First-principles data

| Crystal | Space group | Theory | D(E) averaged from about 0.2 eV below to about 0.2 eV above E_F [states/eV per atom] | Average electron speed at the Fermi level [10⁵ m/s] |
|---|---|---|---|---|
| Li2AuGa | F-43m | DFT (LDA) | 0.288 | 10.55 |